First-principles data

gaseous MoCl3(OtBu)⁻, quartet, anion of: (tert-butoxo)trichloromolybdenum
functional: ωB97X-D3(BJ)
zero-point energy: 3.519 eV

gaseous GaO2⁺, triplet, cation of: gallium dioxide
functional: ωB97X-D3(BJ)
remark: a ground state's spin is unsure
zero-point energy: 0.116 eV

gaseous Ir(PF3)⁻, singlet, anion of: (trifluorophosphine)iridium
functional: ωB97X-D3(BJ)
remark: a ground state's spin is unsure
zero-point energy: 0.273 eV
lowest harmonic wavenumber: 215 cm-1
highest harmonic wavenumber: 858 cm-1

gaseous ScCp2⁺, singlet, cation of: bis(cyclopentadienyl)scandium
functional: ωB97X-D3(BJ)
zero-point energy: 4.639 eV

gaseous PbMe2⁺, doublet, cation of: dimethyllead
functional: ωB97X-D3(BJ)
zero-point energy: 1.913 eV

gaseous HfBr(NMe2)3, name: bromotris(dimethylamido)hafnium
functional: ωB97X-D3(BJ)
zero-point energy: 6.715 eV

gaseous MoOCl(OtBu)⁺, doublet, cation of: (tert-butoxo)chlorooxomolybdenum
functional: ωB97X-D3(BJ)
zero-point energy: 3.568 eV

gaseous TiCpCl⁻, quartet, anion of: chloro(cyclopentadienyl)titanium
functional: ωB97X-D3(BJ)
remark: a ground state's spin is unsure
zero-point energy: 2.277 eV

gaseous C5F10O⁻, doublet, anion of: perfluoro(3-methyl-2-butanone)
functional: ωB97X-D3(BJ)
zero-point energy: 1.669 eV

gaseous AlF2Cl⁺, doublet, cation of: chlorodifluoroaluminium
functional: ωB97X-D3(BJ)
zero-point energy: 0.168 eV

gaseous PBr3, name: phosphorus tribromide
functional: ωB97X-D3(BJ)
zero-point energy: 0.104 eV

gaseous Rh(MeCp)(C4H6), name: (butadiene)(methylcyclopentadienyl)rhodium
functional: ωB97X-D3(BJ)
zero-point energy: 5.508 eV

gaseous InH(NMe2)⁻, singlet, anion of: (dimethylamido)hydridoindium
functional: ωB97X-D3(BJ)
zero-point energy: 2.298 eV

gaseous SbH2(iPr), name: dihydrido(isopropyl)antimony
functional: ωB97X-D3(BJ)
zero-point energy: 2.939 eV

gaseous YS⁻, singlet, anion of: yttrium monosulfide
functional: ωB97X-D3(BJ)
zero-point energy: 0.029 eV
harmonic wavenumber: 474 cm-1

gaseous MnMe(CO)2, name: dicarbonyl(methyl)manganese
functional: ωB97X-D3(BJ)
zero-point energy: 1.314 eV

gaseous SiF4(NHMe2), name: (dimethylamine)tetrafluorosilicon
functional: ωB97X-D3(BJ)
zero-point energy: 2.989 eV

gaseous Hf(SH)2⁻, doublet, anion of: bis(sulfanyl)hafnium
functional: ωB97X-D3(BJ)
zero-point energy: 0.428 eV
lowest harmonic wavenumber: 59 cm-1
highest harmonic wavenumber: 2434 cm-1

gaseous MoCp2Br⁺, singlet, cation of: bromobis(cyclopentadienyl)molybdenum
functional: ωB97X-D3(BJ)
remark: a ground state's spin is unsure
zero-point energy: 4.733 eV

gaseous GeCl2(NMe2)⁺, singlet, cation of: dichloro(dimethylamido)germanium
functional: ωB97X-D3(BJ)
zero-point energy: 2.366 eV

gaseous Ag(PF3), name: (trifluorophosphine)silver
functional: ωB97X-D3(BJ)
zero-point energy: 0.246 eV
lowest harmonic wavenumber: 52 cm-1
highest harmonic wavenumber: 883 cm-1

gaseous SnMe3(OCH2CF3)⁺, doublet, cation of: trimethyl(2,2,2-trifluoroethoxo)tin
functional: ωB97X-D3(BJ)
zero-point energy: 4.200 eV

gaseous TeHMe⁺, doublet, cation of: hydrido(methyl)tellurium
functional: ωB97X-D3(BJ)
zero-point energy: 1.175 eV
lowest harmonic wavenumber: 160 cm-1
highest harmonic wavenumber: 3211 cm-1

gaseous TaEtCl, name: chloro(ethyl)tantalum
functional: ωB97X-D3(BJ)
remark: a ground state's spin is unsure
zero-point energy: 1.725 eV

gaseous SiMe2(OSiMe3)2, name: octamethyltrisiloxane
functional: ωB97X-D3(BJ)
zero-point energy: 8.402 eV

gaseous CH3CF=CH2⁺, doublet, cation of: 2-fluoropropene
functional: ωB97X-D3(BJ)
zero-point energy: 1.930 eV

gaseous LaCl3(SMe2)⁻, doublet, anion of: trichloro(dimethyl sulfide)lanthanum
functional: ωB97X-D3(BJ)
zero-point energy: 2.185 eV

gaseous GeH(OMe), name: hydrido(methoxo)germanium
functional: ωB97X-D3(BJ)
zero-point energy: 1.322 eV
lowest harmonic wavenumber: 132 cm-1
highest harmonic wavenumber: 3115 cm-1

gaseous SbO, name: antimony monoxide
functional: ωB97X-D3(BJ)
zero-point energy: 0.057 eV
harmonic wavenumber: 916 cm-1

gaseous Bi(SH)3⁺, doublet, cation of: tris(sulfanyl)bismuth
functional: ωB97X-D3(BJ)
zero-point energy: 0.787 eV
lowest harmonic wavenumber: 86 cm-1
highest harmonic wavenumber: 2736 cm-1

gaseous WCp2⁺, quartet, cation of: bis(cyclopentadienyl)tungsten
functional: ωB97X-D3(BJ)
zero-point energy: 4.656 eV

gaseous Mo(NtBu)F2⁻, doublet, anion of: (tert-butylimido)difluoromolybdenum
functional: ωB97X-D3(BJ)
zero-point energy: 3.529 eV